Calculated properties

CaYIr4 (F-43m)
functional: OFR2
volume: 17.6 Å³ per atom

Ga$_{3}$AlN$_{4}$ (No. 160)
functional: MACE-MPA-0 (machine-learned potential)
volume: 11.4 Å³ per atom

ZrAgAl (P-6m2), -0.75% uniaxial strain along [0001]
functional: SOGGA
volume: 18.0 Å³ per atom

Al$_{5}$Ge (No. 65)
functional: PBEsol
volume: 16.5 Å³ per atom

YScIn2N4 (C2/m)
functional: r2SCAN+rVV10
volume: 12.7 Å³ per atom

Ca$_{2}$Ag$_{6}$AlGa$_{3}$ (No. 187)
functional: PBEsol
volume: 19.3 Å³ per atom

MgCuZnCdSe$_{4}$ (No. 82), pressurized to 6 GPa
functional: HSE06
remark: doubtful: it relaxed to a cell whose proportions differ from the given one's by over 8%
volume: 22.5 Å³ per atom

AlBNP (No. 26), (100) biaxial strain, ε = +3%
functional: PET-OMat-S+D3(BJ) (machine-learned potential)
volume: 11.9 Å³ per atom

MgCd$_{3}$SeS$_{3}$ (No. 38)
functional: r2SCAN
volume: 25.5 Å³ per atom

SrYAl$_{4}$ (No. 119)
functional: r2SCAN
volume: 24.9 Å³ per atom

Pb$_{2}$In$_{2}$STe$_{4}$ (No. 160)
functional: r2SCAN+rVV10
volume: 31.2 Å³ per atom

CaMg$_{3}$Rh$_{4}$N$_{4}$ (No. 139)
functional: HSE06
volume: 13.2 Å³ per atom